DFT results

Formula  Symmetry  Case  observed  Theory  Remark  Result
hexagonal Si2Y  -  (10-11)-oriented surface, d_slab = 7.8 Å  bulk Si2Y (phase not stated): band gap 0 eV (metallic, no gap)  HISS  -  calculated band gap 0.00 eV
CaCu2In  Pmma, orthorhombic  (001)-oriented surface, d_slab = 14.3 Å  -  DFT (r2SCAN)  -  γ_surf 0.69 J m-2
AsIn3SSe2  Pmn2_1, orthorhombic  (100)-oriented surface, d_slab = 6.2 Å  -  SevenNet-l3i5 (machine-learned potential)  -  γ_surf 0.36 J m-2
Ga2SrYZn2  P-3m1, trigonal  (11-20)-oriented surface, d_slab = 4.4 Å  -  HISS  doubtful  density of states N(E) averaged over approximately EF ± 0.2 eV 0.493 states/eV per atom
AgPSr  P6_3/mmc, hexagonal  (11-20)-oriented surface, d_slab = 4.4 Å  -  hybrid DFT (HSE06)  -  calculated band gap 1.03 eV
CoCr  Pmma, orthorhombic  -  -  r2SCAN+rVV10  doubtful: it includes the strain energy of another functional's geometry  ΔEf 0.32 eV/atom
AlCo3Cu3  Cm, monoclinic  -  -  DFT (LDA)  -  total magnetic moment per atom 0.65 μ_B/atom
FeNbO6Pb2  Amm2, orthorhombic  neutral vacant O site (Va_O) (next to 2 Fe), 30-atom supercell, referenced to the pure elements  -  DFT (r2SCAN)  not the ground state; doubtful: it includes the strain energy of another functional's geometry  defect formation enthalpy ΔHf 3.81 eV
CoRh4V4  I4/mmm, tetragonal  (001)-oriented surface, d_slab = 5.5 Å  -  DFT (PBEsol)  -  density of states N(E) averaged over approximately EF ± 0.2 eV 1.351 states/eV per atom; spin polarization ratio near the Fermi energy 33.19 %; largest single-site spin moment (m_max) 0.985 μB
Ag7Al  Fm-3m, cubic  Sn incorporated on the Al sublattice (Sn_Al), 1 out of 4  -  MS-PBEl  -  density of states N(E) averaged over approximately EF ± 0.4 eV 0.249 states/eV per atom
Ti10BC5Si4  P2/m  -  -  PET-MAD-S 1.6 (machine-learned potential)  -  ΔEf -0.87 eV/atom
1T-S2Ta  -  -  -  r2SCAN+rVV10  -  density of states N(E) averaged over approximately EF ± 0.4 eV 0.439 states/eV per atom
CoCu6Ni  P3m1, trigonal  (11-20)-oriented surface, d_slab = 3.7 Å  -  DFT (PBEsol)  -  total magnetic moment per atom 0.28 μ_B/atom
Sc2NiAg  P4/mmm  neutral Ag-on-Sc antisite, 32-atom cell, from the pure elements  -  BEEF-vdW  doubtful: it includes the strain energy of another functional's geometry  defect formation enthalpy ΔHf 0.40 eV
CrAuF6  R-3  Mn substituting for Cr, 1 in 4  -  hybrid DFT (HSE06)  -  calculated gap between the highest occupied and lowest unoccupied levels 0.000 eV; total magnetic moment per cell 5 μB; largest single-site spin moment (m_max) 3.109 μB
NiPd2Te6  P-31m, trigonal  neutral vacant Pd site (Va_Pd), 27-atom supercell  -  r2SCAN+SOC  -  density of states N(E) averaged over approximately EF ± 0.4 eV 0.511 states/eV per atom
AlAs3Ga3P  P3m1, trigonal  (11-20)-oriented surface, d_slab = 7.9 Å  -  AM05  doubtful: it includes the strain energy of another functional's geometry  γ_surf 0.61 J m-2
Rh5Al  -  (101) film, about 11 Å thick ({331} on the underlying cubic axes), with Ir for the outermost Rh  -  mBEEF  -  density of states N(E) averaged over approximately EF ± 0.2 eV 1.081 states/eV per atom
InMnNb2  P4/mmm, tetragonal  -  -  DFT (r2SCAN)  -  volume 17.0 Å3/atom
MgPd9Ta2  P4/mmm, tetragonal  neutral vacant Ta site (Va_Ta), 24-atom supercell  -  DFT (r2SCAN)  -  density of states N(E) averaged over approximately EF ± 0.4 eV 0.617 states/eV per atom
AlSiY  I4_1md, tetragonal  -  -  PET-MAD-S 1.6 (machine-learned potential)  -  ΔEf -0.65 eV/atom
CoGe2NiSc  I-4m2, tetragonal  (100)-oriented surface, d_slab = 7.6 Å  -  DFT (r2SCAN)  -  total magnetic moment per atom 0.03 μ_B/atom
Al4Ga2N3P3  Cm, monoclinic  Cd incorporated on the Ga sublattice (Cd_Ga) (4-fold site), 1 out of 4  -  DFT (r2SCAN)  doubtful  substitution energy 1.66 eV
CdPd5  C2/m, monoclinic  -  -  hybrid DFT (HSE06)  -  volume 15.6 Å3/atom